DFT results

| compound | symmetry | method | conduction spin splitting coefficient α [eV Å] |
|---|---|---|---|
| cubic K4PaNb3O12 | No. 229 | r²SCAN + spin-orbit coupling | 0.00 |
| cubic Sr3SbCl3 | No. 221 | r²SCAN + spin-orbit coupling | 0.00 |
| cubic potassium tantalum oxide | No. 221 | r²SCAN + spin-orbit coupling | 0.00 |
| cubic Sr2TiGeO6 | No. 225 | r²SCAN + spin-orbit coupling | 0.00 |